Computed values

[r²SCAN] Na2GdIO6 (space group P21/c): effective mass of holes at 18° to the ab-plane normal = 3.5 mₑ, b-axis hole mass m_h,b = 4.1 mₑ, hole eff. mass (18° from a) = 6.5 mₑ
[r²SCAN+U shifted to the HSE06 gap] CrMoO3 (space group R-3): photon energy at which the direct absorption coefficient reaches 1 μm⁻¹ = 2.87 eV, calculated absorption onset relative to the band gap = 0.07 eV, photon energy at which the direct absorption coefficient reaches 10 μm⁻¹ = 2.98 eV, α_dir(589 nm) = 0.00 per μm, photovoltaic efficiency limit of a 0.5 μm film from direct optical transitions = 6.0 %
[HSE06] Cu3CrSe4 (space group P-43m, #215): calculated VBM–CBM gap = 0.0 eV
[r²SCAN] La3CoAg (space group Pnma): La 5d partial density of states at the Fermi level per eV per La atom = 0.86, La 4f partial density of states at the Fermi level per eV per La atom = 0.083, Co 3d partial density of states at the Fermi level per eV per Co atom = 0.34, Ag 4d partial density of states at the Fermi level per eV per Ag atom = 0.039
[r²SCAN] V2CrRu (space group P4/mmm, #123): V 3d partial density of states at the Fermi level per eV per V atom = 0.67, Cr 3d partial density of states at the Fermi level per eV per Cr atom = 0.23, Ru 4d partial density of states at the Fermi level per eV per Ru atom = 0.25
[r²SCAN] AgRuO3 (space group R-3, #148): max. atomic-sphere spin moment m_s = 1.34 μB
[r²SCAN+rVV10 shifted to the HSE06 gap] BaPdTe (space group P-6m2, #187): calculated absorption onset relative to the band gap = 0.20 eV, photon energy at which the direct absorption coefficient reaches 10 μm⁻¹ = 2.10 eV, α_dir(589 nm) = 10 per μm, photovoltaic efficiency limit of a 0.5 μm film from direct optical transitions = 15.7 %
[r²SCAN] PtInSb (space group P4/nmm, #129): calculated energy gap including spin-orbit interaction = 0.00 eV
[r²SCAN] Th2FeB10 (space group Pbam, #55): shear modulus = 173 GPa, modulus of elasticity = 409 GPa, Poisson's ratio = 0.18, crystal density = 7.90 g/cm^3, B = 216 GPa, universal anisotropy index A^U = 0.27
[r²SCAN+rVV10] Cs2PtAs2S6 (space group P-3, #147): d_NN(As–S) = 2.27 Å, d_NN(Pt–S) = 2.40 Å, d_NN(Cs–S) = 3.49 Å
[r²SCAN] ScCoGa (space group C2/m, #12): ħω_p = 3.01 eV, rms band velocity at the Fermi level = 3.50 ×10⁵ m/s, λ × ρ_0 = 20.7 ×10⁻¹⁶ Ω m², minimum plasma frequency = 1.72 eV, Drude plasma energy (maximum over directions) = 4.14 eV, ρλ along the most favorable axis = 12.1 ×10⁻¹⁶ Ω m²
[r²SCAN] ZrGaSi (space group Cmcm, #63): calculated VBM–CBM gap = 0.0 eV
[r²SCAN] RbPaNpO6 (space group Imma, #74): EFG tensor eigenvalue V_zz for Rb = 0.36 ×10²¹ V/m², asymmetry parameter of the electric field gradient at Rb = 0.02, absolute value of the nuclear quadrupole coupling constant of rubidium = 1.18 MHz, maximum rubidium nuclear quadrupole resonance (NQR) frequency = 0.589 MHz
[r²SCAN] Ca2HfTiO6 (space group P2_1/c, #14): C46 = 5.3 GPa
[r²SCAN] MgSi (space group P2_1/m, #11): ħω_p = 3.14 eV, rms band velocity at the Fermi level = 5.78 ×10⁵ m/s, λ × ρ_0 = 31.1 ×10⁻¹⁶ Ω m², minimum plasma frequency = 2.19 eV, Drude plasma energy (maximum over directions) = 3.62 eV, ρλ along the most favorable axis = 23.2 ×10⁻¹⁶ Ω m²
[r²SCAN] Nb6FeCu (space group I4/mmm): Nb 4d partial density of states at the Fermi level per eV per Nb atom = 0.91, Fe 3d partial density of states at the Fermi level per eV per Fe atom = 0.87, Cu 3d partial density of states at the Fermi level per eV per Cu atom = 0.23
[r²SCAN] Sc4RuGa12 (space group Im-3m, #229): d_NN(Ru–Ga) = 2.43 Å, shortest Ga–Ga bond length = 2.71 Å, d_NN(Sc–Ga) = 2.94 Å
[r²SCAN + spin-orbit coupling] CaAl2SiO6 (space group Cc): VB spin splitting = 1 meV, conduction-band spin splitting Δ_c = 0.00 meV
[r²SCAN+rVV10] K2Ag2NpTe4 (space group C2/m, #12): formation energy relative to the convex hull = 0.0 meV/atom, cohesive energy of the solid = 3.50 eV/atom, crystal density = 6.11 g/cm^3, SOC-corrected formation energy = -0.921 eV/atom
[r²SCAN+rVV10] NaAgInBr6 (space group P312, #149): formation energy = -0.9 eV/atom
[r²SCAN+rVV10] LiPbPuBr6 (space group P-31c, #163): d_NN(Li–Br) = 2.73 Å, d_NN(Pu–Br) = 2.87 Å, d_NN(Pb–Br) = 3.02 Å
[r²SCAN+rVV10 shifted to the HSE06 gap] C10H20O6 (space group P2_1, #4): zero-frequency electronic refractive index = 1.55, high-frequency relative permittivity = 2.39, 589 nm refractive index = 1.56, Δn(λ → ∞) = 0.019, birefringence at 589 nm = 0.019, V_d = 79
[r²SCAN] MgTiPd2 (space group P4/mmm): formation energy = -0.6 eV/atom
[r²SCAN] Ca4Ag2Au (space group R-3m, #166): avg. Bader vol. (Ca) = 16.7 Å3, avg. Bader vol. (Ag) = 45.4 Å3, avg. Bader vol. (Au) = 36.7 Å3
[r²SCAN] Fe2RuSi (space group P4mm, #99): formation energy = -0.3 eV/atom
[r²SCAN] PbBPO5 (space group P3_121, #152): shear modulus = 49.5 GPa, modulus of elasticity = 128 GPa, Poisson's ratio = 0.29, crystal density = 5.73 g/cm^3, B = 101 GPa, universal anisotropy index A^U = 0.44
[r²SCAN+U] In2CrF5 (space group P-1): Curie point = 2.1 K, mean-field transition temperature T_MF = 4.7 K, Weiss temperature θ_W = 4.7 K, bandwidth of spin-wave excitations = 1.4 meV, D_sw = 1.1 meV Å², exchange stiffness parameter = 0.01 pJ/m
[r²SCAN] Mn3Rh3Pt2 (space group Cmmm, #65): Mn 3d partial density of states at the Fermi level per eV per Mn atom = 0.33, Rh 4d partial density of states at the Fermi level per eV per Rh atom = 0.95, Pt 5d partial density of states at the Fermi level per eV per Pt atom = 0.44
[r²SCAN shifted to the HSE06 gap + spin-orbit coupling] K2AcNpO6 (space group P2_1/c, #14): calculated absorption onset relative to the band gap = 0.40 eV, photon energy at which the direct absorption coefficient reaches 10 μm⁻¹ = 4.52 eV, α_dir(589 nm) = 0.00 per μm, photovoltaic efficiency limit of a 0.5 μm film from direct optical transitions = 5.2 %
[r²SCAN+rVV10] C18H17Cl2NO5 (space group P1, #1): avg. Bader vol. (C) = 9.6 Å3, avg. Bader vol. (H) = 6.2 Å3, avg. Bader vol. (O) = 15.6 Å3, avg. Bader vol. (N) = 7.3 Å3, avg. Bader vol. (Cl) = 30.0 Å3
[r²SCAN+rVV10] Cs2SiTeSe2 (space group C2/m, #12): number of electrons in occupied 5p states per Cs atom = 6.0, band center ε_5p − E_VBM of occupied Cs states = -8.18 eV, number of electrons in occupied 3p states per Si atom = 2.3, number of electrons in occupied 5s states per Te atom = 1.8, band center ε_5s − E_VBM of occupied Te states = -9.82 eV, number of electrons in occupied 5p states per Te atom = 4.8
[r²SCAN] MnCoPtGa (space group F-43m, #216): d_NN(Co–Ga) = 2.59 Å, d_NN(Mn–Co) = 2.59 Å, d_NN(Mn–Pt) = 2.59 Å